{"compound": "tetragonal Fe₄EuSrP₄", "space_group": "No. 123", "method": "r2SCAN", "G-modulus [GPa]": 46, "Young modulus [GPa]": 110}
{"compound": "orthorhombic MgB₂O₄", "space_group": "No. 20", "method": "r2SCAN", "G-modulus [GPa]": 106, "Young modulus [GPa]": 263}
{"compound": "hexagonal Be₄RuSc", "space_group": "No. 187", "system": "NSP calculation", "method": "r2SCAN", "G-modulus [GPa]": 59, "Young modulus [GPa]": 152}
{"compound": "epsilon-Bi₂O₃", "space_group": "No. 56", "method": "r2SCAN+rVV10", "G-modulus [GPa]": 30, "Young modulus [GPa]": 70, "experimental value": "Bi2O3 (β (tetragonal)): Young's modulus = 90 GPa (490 nm film on fused quartz, (021) oriented, nanoindentation)"}
{"compound": "hexagonal Ni₆Si₂B", "space_group": "No. 189", "method": "r2SCAN", "G-modulus [GPa]": 86.7, "Young modulus [GPa]": 232}
{"compound": "tetragonal Ga₂Rh₂Y", "space_group": "No. 139", "method": "r2SCAN", "G-modulus [GPa]": 46, "Young modulus [GPa]": 123}
{"compound": "rhombohedral Pb₂TlSbTe₄", "space_group": "No. 166", "method": "r2SCAN", "G-modulus [GPa]": 19.7, "Young modulus [GPa]": 49}
{"compound": "tetragonal Ru₄WGdSi₃", "space_group": "No. 129", "method": "r2SCAN", "G-modulus [GPa]": 100, "Young modulus [GPa]": 256}
{"compound": "cubic Be₂Ti", "space_group": "No. 227", "method": "r2SCAN", "G-modulus [GPa]": 119.3, "Young modulus [GPa]": 273}
{"compound": "rhombohedral Mo₃V", "space_group": "No. 166", "system": "NSP calculation", "method": "r2SCAN", "G-modulus [GPa]": 108, "Young modulus [GPa]": 284}
{"compound": "TbMg5", "space_group": "P6/mmm", "system": "no spin", "method": "PBE", "G-modulus [GPa]": 19, "Young modulus [GPa]": 50}
{"compound": "rock salt NaF", "method": "PBE", "G-modulus [GPa]": 29.5, "Young modulus [GPa]": 73, "experimental value": "shear modulus = 30.7 GPa, Young's modulus = 76 GPa"}
{"compound": "cubic AlIn₂NaF₆", "space_group": "No. 225", "method": "r2SCAN", "G-modulus [GPa]": 11.6, "Young modulus [GPa]": 32}
{"compound": "tetragonal CuRe₄Hf₅", "space_group": "No. 129", "method": "r2SCAN", "G-modulus [GPa]": 78, "Young modulus [GPa]": 207}
{"compound": "cubic CdPd₂Li", "space_group": "No. 225", "method": "r2SCAN", "G-modulus [GPa]": 30, "Young modulus [GPa]": 83}
{"compound": "orthorhombic LiC₂N₃", "space_group": "No. 36", "method": "r2SCAN", "G-modulus [GPa]": 244, "Young modulus [GPa]": 582}
{"compound": "tetragonal Co₂USi₂", "space_group": "No. 139", "system": "NSP calculation", "method": "r2SCAN", "G-modulus [GPa]": 111, "Young modulus [GPa]": 279}
{"compound": "orthorhombic MnRe₂B₃", "space_group": "No. 63", "system": "NSP calculation", "method": "PBE", "G-modulus [GPa]": 136, "Young modulus [GPa]": 361}
{"compound": "tetragonal Nb₂TaO₃", "space_group": "No. 123", "method": "r2SCAN", "G-modulus [GPa]": 164, "Young modulus [GPa]": 409}
{"compound": "trigonal ZnLi₆Ge₂", "space_group": "No. 156", "method": "r2SCAN", "G-modulus [GPa]": 37.4, "Young modulus [GPa]": 85}
{"compound": "Y3Pd2PtAl3", "space_group": "P-62m", "system": "no spin", "method": "r2SCAN", "G-modulus [GPa]": 38, "Young modulus [GPa]": 102}
{"compound": "NiCoO2", "space_group": "R-3m", "method": "PBE", "G-modulus [GPa]": 83, "Young modulus [GPa]": 220}
{"compound": "tetragonal ThGdCe₆", "space_group": "No. 107", "method": "r2SCAN", "G-modulus [GPa]": 24.8, "Young modulus [GPa]": 50}
{"compound": "L-SbOF", "space_group": "Pnma", "method": "r2SCAN+rVV10", "G-modulus [GPa]": 22, "Young modulus [GPa]": 54}
{"compound": "PaSnSb", "space_group": "P4/nmm", "method": "r2SCAN+rVV10", "G-modulus [GPa]": 49, "Young modulus [GPa]": 124}
{"compound": "monoclinic AuHgI₃", "space_group": "No. 9", "method": "r2SCAN+rVV10", "G-modulus [GPa]": 6, "Young modulus [GPa]": 15}
{"compound": "BaMg(CO3)2", "space_group": "R-3c", "method": "r2SCAN", "G-modulus [GPa]": 29, "Young modulus [GPa]": 76}
{"compound": "orthorhombic HgThPo₃", "space_group": "No. 63", "method": "r2SCAN+rVV10", "G-modulus [GPa]": 17, "Young modulus [GPa]": 45}
{"compound": "tetragonal Ni₂GdB₂C", "space_group": "No. 139", "method": "r2SCAN", "G-modulus [GPa]": 80, "Young modulus [GPa]": 211}
{"compound": "tetragonal AsF₅", "space_group": "No. 87", "method": "r2SCAN+rVV10", "G-modulus [GPa]": 21, "Young modulus [GPa]": 51}
{"compound": "tetragonal CuKTe₂", "space_group": "No. 129", "method": "r2SCAN", "G-modulus [GPa]": 12, "Young modulus [GPa]": 32}
{"compound": "tetragonal Ni₄TmB₄", "space_group": "No. 86", "method": "PBE", "G-modulus [GPa]": 73, "Young modulus [GPa]": 196}